Mg2Zn2TeSe3 [Fmm2] was studied in PET-OMat-S (machine-learned potential), where its E_f equals -0.88 eV atom⁻¹. α-Ti2O3 was studied in LDA (remark: doubtful: it includes the strain energy of another functional's geometry), where its E_f equals -3.38 eV atom⁻¹. In the lab, Ti2O3 (R-3c) shows a formation enthalpy of -1520.8 kJ/mol (298 K). Within LAK, WTaS3Se [Pm] (remark: doubtful: it includes the strain energy of another functional's geometry) is found to have an E_f of -0.90 eV atom⁻¹. Within PBEsol, PdSe [P42/m] is found to have an E_f of -0.33 eV atom⁻¹. Gd2Au2GaSb [P-6m2] was studied in r2SCAN (remark: doubtful: it includes the strain energy of another functional's geometry), where its E_f equals -0.82 eV atom⁻¹. Within PET-OMat-S (machine-learned potential), NiFe [P4mm] (input structure: Cmm2, No. 35) is found to have an E_f of -0.03 eV atom⁻¹. MgMoO3 [Cmcm] was studied in PW91 (remark: doubtful: it includes the strain energy of another functional's geometry), where its E_f equals -2.10 eV atom⁻¹. Within PBE, Sn2GeSi [P-4m2] is found to have an E_f of 0.09 eV atom⁻¹. Within SevenNet-0 (machine-learned potential), B2 NiZn is found to have an E_f of -0.24 eV atom⁻¹. NaSr2SiI [P4mm] was studied in LDA (remark: doubtful: it includes the strain energy of another functional's geometry), where its E_f equals -0.62 eV atom⁻¹. Within LAK, VTaNb2N4 [P3m1] (P3m1 configuration, 14% heteroatomic pairs) (remark: doubtful: it includes the strain energy of another functional's geometry) is found to have an E_f of -1.15 eV atom⁻¹. Within PBE, CaCuS2 [P4/mmm] is found to have an E_f of -1.01 eV atom⁻¹.